α-cristobalite-like carbon dioxide(001) surface, 12.7 Å thick / r2SCAN / ionization potential: 9.45 eV
Y2O2Te (yttrium oxytelluride) in I4/mmm, no. 139, (100) surface, 9.7 Å thick / LDA (remark: doubtful: it includes the strain energy of another functional's geometry) / surface energy per unit area: 1.45 J/m^2
Pt3NiGeSi3 in Pm, no. 6, Ga atom occupying a Si lattice site (next to 2 Ge, 1 Ni and 5 Pt), on 1 of 12 sublattice sites / PBEsol / ΔE_sub: -0.19 eV
ScAuGe(110) surface in F-43m, no. 216, 4.4 Å thick / PBE / ionization potential: 4.16 eV